According to r2SCAN on HSE06 geometries, the Ti_Si-P_C complex in 4H-SiC [P6₃mc] (4H polytype, charge 0, spin 1/2, on the quasi-cubic site of C and the quasi-cubic site of Si, about Cs symmetry, nucleus: Si with 4 C at 1.84 to 1.94 Å, 2.69 Å from the atom with the most spin, mean of 2 alike) (remark: not fully relaxed; the isotropic part lacks core polarization) has an isotropic hyperfine interaction with the ²⁹Si nucleus of -18.2 MHz and an A_dip(²⁹Si) (A∥ = A_iso + 2A_dip) of -1.08 MHz.
According to PBEsol on HSE06 geometries, Pt on Si's site next to Se on Si's site in diamond cubic Si [Fd-3m] (charge 0, spin 1, about C3v symmetry, nucleus: Si with 4 Si at 2.36 Å, 5.94 Å from the atom with the most spin, mean of 6 alike) (remark: the ground state is unsure; a mean over unlike nuclei or directions; not a gapped ground state in this method; sensitive to the k-mesh; rough, as it's sensitive to the k-mesh; the isotropic part lacks core polarization) has an isotropic hyperfine interaction with the ²⁹Si nucleus of -11.8 MHz and an A_dip(²⁹Si) (A∥ = A_iso + 2A_dip) of -1.03 MHz.